DFT results

crystal & system & functional & quadrupole coupling eQVzz/h of ¹⁴N [MHz] & net spin on the atom (in its Voronoi cell) [electrons] \\
\hline
2H-aluminium nitride & complex of a substitutional C impurity at the N site and a substitutional Li impurity at the Al site, charge -2, spin 1/2, about C3v symmetry, nucleus: N with 3 Al at 1.82 to 1.83 Å and 1 Li at 1.99 Å, 3.33 Å from the atom with the most spin, mean of 3 alike & r2SCAN on HSE06 geometries & -0.61 & 0.019 \\